Formula; Symmetry; Case; Theory; Remark; min. optical phonon freq. at Γ (imag. as negative) [1/cm]
GeSi3; P-4m2; under biaxial strain of +3% in the (100) plane; DFT (PBEsol); -; 123.1
In2SeS; P-6m2; -; PET-MAD-S 1.6+D3(BJ) (machine-learned potential); -; 20.60
CaCu5-type Cu5Sr; -; under biaxial strain of -3% in the (0001) plane; PET-OMAD-S (machine-learned potential); -; 71.29
SnSb (tin antimonide); P4/mmm; uniaxial strain ε = +0.75% along [110]; DFT (PBE); -; 20.51
Sc2BiTiO6; R3; -; PET-OMat-S (machine-learned potential); -; 80.34
InAlSb2; R3m; +6.75% shear strain between [1-100] and [0001]; PET-OMat-S (machine-learned potential); -; 36.58
WZ aluminium arsenide; -; -; GFN1-xTB (tight binding); -; 38.27
PbSc2B2O7; R32; -; MACE-MPA-0 (machine-learned potential); -; 41.44
alpha-zirconium; -; +1% [0001] uniaxial strain, lateral dimensions fixed; EAM (force field); -; 87.81
Cu2AuAl; Fm-3m; at 5 GPa; DFT (PBE); -; 157.0
NbTaCN; P-6; -; PET-OMat-S (machine-learned potential); -; 138.9
GeZr2O6; Immm; -; DFT (PBE); -; -294.9
PdS; P42/mmc; -; PET-OMat-S (machine-learned potential); -; 114.3
TiTaRuCo; P4mm; -; DFT (PBE); -; 127.2
WB4; Immm; -; DFT (PBEsol); -; 312.3
PdCuAl4; P4/mmm; -; PET-OMat-S (machine-learned potential); -; 67.53
Ge2BC2; I4/mmm; -; r2SCAN meta-GGA; -; -313.6
HfNBr (hafnium nitride bromide); -; nanosheet, biaxially strained in plane by +3%; PET-OMat-S+D3(BJ) (machine-learned potential); -; 47.69
Al8TaTi3; Imm2; -; EAM (force field); -; 61.14
YCuOS; Pmm2; -; DFT (PBEsol); -; 82.72
CdNaSb; Pnma; -; r2SCAN meta-GGA; -; 40.26
Al2PbTe4; I422; -; PET-OMat-S (machine-learned potential); -; -40.79
SnMnO4; Cmmm; -; MACE-MPA-0 (machine-learned potential); -; 103.0
1T-PtSe2; P-3m1; +2.4% biaxial strain in the (0001) plane, other dimensions held; optB88-vdW; doubtful: it relaxed to a cell whose proportions differ from the given one's by over 8%; 154.9